Calculated properties

formula & symmetry & case & functional & remark & result & experimental value \\
\hline
Li5CuO4 & C2/m, monoclinic & - & HSE & - & formation energy -1.6 eV per atom & - \\
LaPtAs & P6_3/mmc, hexagonal & substitutional Al on the Pt site, 1 in 8 & r²SCAN & - & density of states within about 0.4 eV of the Fermi level 0.462 states/eV per atom & - \\
Sr3Mg4Au4 & Immm, orthorhombic & neutral Mg-on-Au antisite (8-fold site), 33-atom cell, from the pure elements & GGA-PBEsol & - & formation energy 1.8 eV & - \\
Sn5Te6 & C2/m, monoclinic & substitutional I on the Te site (site 1 of 2), 1 in 18 & r²SCAN+SOC & - & density of states within about 0.4 eV of the Fermi level 0.439 states/eV per atom & - \\
Al2SnWO8 & Cm & Bi substituting for Sn, 1 in 4 & GGA-PBEsol & - & substitution energy 2.9 eV & - \\
CoAgAl & I4mm & - & GGA-PBEsol & - & elastic Debye temperature 397.6 K & - \\
TiGeN2O & Cc, monoclinic & (010) surface plane, 6.0 Å film & HSE & - & calculated band gap 3.2 eV & - \\
Pb4SSe2Te & P4/mmm & - & SevenNet-0 (machine-learned potential) & - & lowest optical phonon at the zone centre (negative if imaginary) -61.19 cm⁻¹ & - \\
Rb2NaLiTe2 & P-4m2, tetragonal & - & TASK & doubtful & hole mass (harmonic mean over directions) 1.158 m_e & - \\
Co4Ni3Cu3 & P3m1 & Pt substituting for Ni (site 1 of 3), 16.7% Pt & HSE & doubtful: the run may have ended in a false, metastable or unconverged electronic or spin state & density of states within about 0.4 eV of the Fermi level 0.407 states/eV per atom; spin polarisation near the Fermi level -44.87 %; net spin moment of the cell 20 μB; largest spin moment on one atom 2.162 μB & - \\
CaNbSi2O7 & C2 & neutral O interstitial, 33-atom cell, from the pure elements & GGA-PBEsol & - & formation energy -3.6 eV & - \\
CaBiSbO6 & P312, trigonal & - & MACE-MPA-0 (machine-learned potential) & - & bulk modulus 92 GPa & - \\
V2CuNi & C2/m, monoclinic & - & r²SCAN & - & volume 12 Å³ per atom & - \\
CaV2O6 & C2/c, monoclinic & (001) surface plane, 11.1 Å film & HSE12 & - & calculated band gap 4.8 eV & - \\
La6Sb2AsTe3 & P-1, triclinic & substitutional K on the La site (next to 2 As, 1 Sb and 3 Te), 1 in 18 & SOGGA11 & doubtful: it includes the strain energy of another functional's geometry & substitution energy 2.8 eV & - \\
SiO2 & P1 & Be substituting for Si (site 2 of 4), 1 in 8 & DD-RSH-CAM & doubtful & calculated widest gap near the Fermi level 6.148 eV & undoped SiO2 (hexagonal, P3121): band gap 8.9 eV (direct) \\